DFT results

| crystal | case | method | density of states within about 0.2 eV of the Fermi energy [states/eV per atom] | spin polarization P close to the Fermi level [%] | maximum site-projected spin moment [Bohr magnetons] |
|---|---|---|---|---|---|
| CoAg | (11-20) film, about 8 Å thick ({110} on the underlying cubic axes) | PBE | 1.114 | -66.46 | 1.869 |